First-principles data

Ti₂NiPd (space group Cmmm) by optB86b-vdW => calculated band gap 0.00 eV
La₂Zn₃Ag₅ (space group C2) by SOGGA (remark: doubtful: the cell and its end members may not have kept one structure) => energy of mixing from LaZn4 and LaAg4 in the Cmcm structure -7.529 meV/atom
YScAgCu (space group P4mm), (110) face, 4.8 Å film by vdW-DF-cx => density of states within about 0.2 eV of the Fermi level 1.122 states/eV per atom
ScRuNiZn (space group F4̄3m) by r²SCAN => lattice constant a 6.088 Å
CdZn₃S₂Se₂ (space group P4̄m2), neutral Zn vacancy (next to 4 Se), 32-atom cell by HSE06 => calculated widest gap near the Fermi level 2.245 eV, calculated gap between filled and empty levels 0.000 eV
KTlSe₃ (space group Cmc2₁) by PET-MAD-S 1.6+D3(BJ) (machine-learned potential) => formation energy -0.66 eV per atom
Ba₃CrO₅ (space group I4/mcm) by PBEsol+U => largest spin moment on one atom 1.933 μB
Ba6NO3F2 (space group C2/m), La substituting for Ba (site 2 of 2), 1 in 18 by PBEsol => density of states within about 0.4 eV of the Fermi level 0.227 states/eV per atom
Y₈CTe₄Se₃ (space group R3̄m), neutral Y vacancy (13-fold site), 32-atom cell by HSE06 => density of states within about 0.4 eV of the Fermi level 0.273 states/eV per atom
La3Au3Al4Ga2 (space group Cm) by PET-OMat-S (machine-learned potential) => bulk modulus 69 GPa
CrMo₂CN₂ (space group P6̄m2), S at the N position, 1 in 8 by HSE06 => density of states within about 0.4 eV of the Fermi level 0.173 states/eV per atom, spin polarisation near the Fermi level -25.42 %, net spin moment of the cell 10.58 μB, largest spin moment on one atom 2.556 μB
Ti₂MoNi (space group P4/mmm) by PBEsol => volume 14.2 Å³ per atom
AuAg₂ (space group Immm), (100) face, 8.5 Å film by r2SCAN+SOC (remark: doubtful) => density of states within about 0.2 eV of the Fermi level 0.278 states/eV per atom
ordered Hf₀.₆Zr₀.₄N (space group Cm), neutral Zr vacancy (site 1 of 2), 30-atom cell, from the pure elements by PET-OMAD-S (machine-learned potential) => formation energy 3.45 eV
Co₄Al₅Si (space group C2/m), (010) face, 4.0 Å film by PET-OMat-S (machine-learned potential) => surface energy 1.76 J/m²
Nb₄VSi₃ (space group C2/c), neutral Si vacancy (next to 8 Nb and 2 V), 32-atom cell by HSE06 => density of states within about 0.4 eV of the Fermi level 0.450 states/eV per atom